Computed values

| crystal | system | theory | remark | result |
|---|---|---|---|---|
| T-phase (P42/nmc) Hf0.5Zr0.5O2 (112) film with 8 layers of metal ions and vacuum on both sides | indices based on a 3.6 × 3.6 × 5.2 Å unit cell, layered Hf/Zr ordering, 3 adsorbed HCl per face, 37 Å² surface cell | one-shot HSE06 on r²SCAN+rVV10 orbitals and geometries | not checked against measurements; it may have no barrier to the lower form; sensitive to the arrangement of H; only metastable; the k-mesh can miss a band edge | electron affinity (from the bulk band edge, face with the higher vacuum level) 3.70 eV; electron affinity (from the bulk band edge, face with the lower vacuum level) 3.55 eV |
| substrate-free ZrO2 film with a thickness of 6 cation layers, cut parallel to the (010) plane of the polar Pca21 crystal | polarization along c, H2O adsorbed on both sides, 4 per side per 27 Å² surface cell | one-shot HSE06 on r²SCAN+rVV10 orbitals and geometries | not checked against measurements; some molecules are loosely bound and turn easily; sensitive to the arrangement of H; the k-mesh can miss a band edge | electron affinity (from the bulk band edge, mean of both faces) 2.96 eV |